Calculated properties

According to PET-OMat-S (machine-learned potential), AgZr2Sc6 [P-62m] has a bulk modulus of 64 GPa.
At the Stillinger-Weber (force field) level, HgZn4S3Te2 [Cm] shows a bulk modulus of 85 GPa.
According to PET-OMat-S (machine-learned potential), Ga2SiSe [I-42d] has a bulk modulus of 55 GPa.
At the SevenNet-0 (machine-learned potential) level, Fe2HfSr3O9 [P-3m1] shows a bulk modulus of 110 GPa.
According to DFT-PBEsol, TiRu4Ge3 [Pmmm] has a bulk modulus of 242 GPa.
At the PET-OMat-S (machine-learned potential) level, Hg2Ag4SeSI4 [Cm] shows a bulk modulus of 18 GPa.
According to PET-OMat-S (machine-learned potential), Rh2Mo [Pnma] has a bulk modulus of 259 GPa.
At the DFT-PBEsol level, Ni4Rh3 [I4/mmm] shows a bulk modulus of 243 GPa.